Simulation summary

Task: estimate the transition-state theory on HSE06-D3(BJ)//r2SCAN+rVV10 result for the reaction O-Ni(acac)* + H2O → O-Ni(OH)* + Hacac (co-reactant's ligand exchange; following O-H* + Ni(acac)2 → O-Ni(acac)* + Hacac; the grafted Ni is bonded to one O and one OH of the surface) on α-cristobalite SiO2(101) with 4.9 single Si-OH groups per nm² (A = 1.63 nm² per surface cell) (remark: r2SCAN+rVV10 missed its lab check on barriers; the products lie above the transition state; the saddle may be that of another motion).
Answer: base-10 logarithm of the rate constant (s⁻¹) at 300 °C, with the adsorbed state as the initial state -2.7 and base-10 logarithm of the rate constant (s⁻¹) at 400 °C, with the adsorbed state as the initial state -0.4

Task: estimate the DFT (r2SCAN) result for the vacancy-silicon pair (v_{O}–Si_{Hf}) in baddeleyite-type HfO2 (3-coordinate O site, mean O–Hf bond length 2.08 Å, spin-only moments 0 μB (charge +2) and 1 μB (charge +1)) (remark: one charge is never the lowest (negative U); the host also self-traps holes; such barriers missed their lab check, and real ones can be far lower).
Answer: hole capture barrier Eb (classical, CCD, initial charge state q = +1) 1.06 eV and Marcus barrier height for hole trapping at the defect with charge +1 0.94 eV